Calculated properties

| Compound | Symmetry | Case | Method | Principal ¹³C hyperfine coupling constant of smallest magnitude [MHz] | ¹³C hyperfine tensor eigenvalue with the second-largest absolute value [MHz] | Largest-magnitude principal component of the carbon-13 HFC tensor [MHz] | Core-polarization contribution to the ¹³C isotropic hyperfine coupling constant [MHz] |
|---|---|---|---|---|---|---|---|
| C | No. 227 | substitutional Na dopant, charge -2, spin 1/2, about C3v symmetry, nucleus: C with 3 C at 1.47 Å and 1 Na at 1.86 Å, with the most spin | HSE06 | 19.0 | 19.0 | 246 | -91.0 |